DFT results

low-density amorphous InGaZnO4 (5.24 g/cm³), In atom (bonded to 5 O; 3.67 Å from the defect) at interstitial H (charge +1; as a hydroxyl; nearest metals Zn at 2.4 Å, In at 2.5 Å, In at 2.7 Å, In at 2.7 Å and Zn at 3.6 Å)
functional: LAK on r²SCAN geometries
remark: such values missed their lab check, which had only other elements; a learned potential made the glass
nuclear quadrupole interaction constant C_Q(¹¹⁵In): 302 MHz